Calculated properties

calcium ruthenium cobalt silicide (CaRuCoSi2) (space group #119), Pt_Co, sublattice concentration 1/5 | r2SCAN | lattice parameter along the a axis: 4.044 Å | lattice constant c: 9.839 Å | mean dopant–neighbour distance over the 4 closest atoms: 2.434 Å | per-atom volume change ΔV/V_0: 1.171 %
LaRu2GeP (space group #107) | optB86b-vdW | density of states within about 0.4 eV of the Fermi energy: 0.426 states/eV per atom